DFT results

The reaction [C5H9O2]* + Ru(tmm)(CO)3 → [C5H9O2]Ru(tmm)(CO)2* + CO (Ru(tmm)(CO)3 = tricarbonyl(trimethylenemethane)ruthenium) at a full inhibitor layer of pivalic acid (bound by tBuCOOH + OH* → C5H9O2* + H2O; 2.8 per nm²), less one molecule per cell, on amorphous SiO₂ with 4.1 OH per 100 Å² of surface (1.45 nm² of surface per supercell) was studied in HSE06-D3(BJ)//r2SCAN+rVV10 (remark: not checked against measurements; an unconfirmed saddle; one patch of a glass that a learned potential made; the slab has a lower form), where its transition-state energy relative to the separated reactants equals 1.08 eV and its barrier height measured from the adsorbed state equals 1.83 eV. Si-O bond breaking by NH₃(aq) in SiO₂ modeled as a SiF₃-OSi(OH)₃ cluster (1 M etchant, 3 more waters treated explicitly, associative channel) was studied in PBE0-D3(BJ)/SMD//B3LYP-D4 (remark: this method missed its lab check), where its activation free energy at 25 °C (largest rise from the reactants or any earlier minimum, on or off the pathway) equals 72.9 kJ mol⁻¹ and its log10(k_Eyring/s⁻¹) per bond at 25 °C with 1 mol/L etchant equals 0.0. gaseous TiF3(NH3) (name: amminetrifluorotitanium) was studied in PBE0-D3(BJ)//ωB97X-D3(BJ) (remark: not checked against measurements; a ground state's spin is unsure), where its adiabatic EA with the anion optimized to a complex of weakly interacting fragments equals 0.14 eV and its anion VDE (anion is a weakly bound complex of fragments) equals 1.41 eV. Within r2SCAN-D4//ωB97X-D3(BJ), bond scission in a free SiCl(OH) molecule to form SiCl and OH (remark: not checked against measurements) is found to have a bond strength (BDE, 0 K) of 5.15 eV. Within PBEsol on rescaled r2SCAN geometries, an isolated [110] nanowire with a diameter of 1.66 nm, made of NiSi₂ (Fm3̄m) (63 atoms per unit cell, composition Ni₂₁Si₄₂) (remark: not checked against measurements) is found to have an E − E_bulk per atom at 0 K of 0.308 eV/atom and an excess energy per unit nominal surface area at 0 K of 1.56 J/m2. La,Ga-codoped polar orthorhombic (Pca2_1) Hf₀.₅Zr₀.₅O₂ with La on 6.25% and Ga on 6.25% of the cation sites and compensating vacancies on 3.12% of the O sites (fully relaxed, one Hf₁₄Zr₁₄La₂Ga₂O₆₂ special quasirandom structure (SQS), single-domain, x_1 along the long axis and x_3 along P, with P referenced to fluorite) was studied in DFT (r2SCAN) (remark: not checked against measurements), where its elastic stiffness coefficient c44 (Voigt notation) equals 79 GPa, its elastic stiffness coefficient c55 (Voigt notation) equals 68 GPa and its elastic stiffness coefficient c66 (Voigt notation) equals 97 GPa. Ru migration by the vacancy mechanism in W (Im-3m) (path: the lowest for long-range travel, on W's site, paired with a vacancy of W) was studied in DFT (r2SCAN), where its diffusion barrier equals 1.85 eV. Within DD-RSH-CAM, Al-site Co in wurtzite AlN (remark: this method missed its lab check) is found to have a maximum stable charge state of 1 e and a lowest thermodynamically stable charge state of -1 e. the reaction CO* → C* + O* on Si-terminated C49-TiSi2(021) (axes a < c < b) was studied in harmonic transition-state theory on r2SCAN+rVV10//rev-vdW-DF2 (remark: the same calculation in rev-vdW-DF2 missed its lab check on barriers), where its base-10 logarithm of the forward reaction rate constant in s⁻¹ at 200 °C equals 3.4, its base-10 logarithm of the forward reaction rate constant in s⁻¹ at 300 °C equals 4.9, its base-10 logarithm of the forward reaction rate constant in s⁻¹ at 400 °C equals 5.9, its log10 of the reverse rate coefficient in s⁻¹ per surface site at 300 °C, for unit coverages of the reacting species equals -10.4 and its reactive sticking coefficient at 300 °C (log10) equals -1.4. The reaction Co(C5H5)(CO)* → Co(C5H5)* + CO* (further dissociation; following CoCp(CO)2 → Co(C5H5)(CO)* + CO*; the grafted Co is bonded to three Mo of the surface) on adsorbate-free Mo(110) (slab model with a 1.12 nm² lateral cell) was studied in RPBE//r2SCAN+rVV10 (remark: not checked against measurements), where its activation energy of the reverse reaction equals 0.08 eV. Within HSE06-D3(BJ)//r2SCAN+rVV10 with a CCSD(T) cluster correction, the reaction H2S(g) → SH* + H* (dissociative adsorption) at two bonded surface atoms (bare Ge and bare Ge) on otherwise H-covered Ge(110) (1.36 nm² cell) (remark: r2SCAN+rVV10 missed its lab check on barriers) is found to have a ΔE‡ (from the adsorbed state) of 0.60 eV, a transition-state energy relative to the separated reactants of -0.11 eV and an activation energy of the reverse reaction of 1.80 eV. Within ωB97M-V//ωB97X-D3(BJ), OH⁺ formation by elimination of neutral SnCl₂ from gas-phase SnCl₂(OH)⁺ (remark: not checked against measurements) is found to have a dissociation energy (T = 0 K) of 6.33 eV.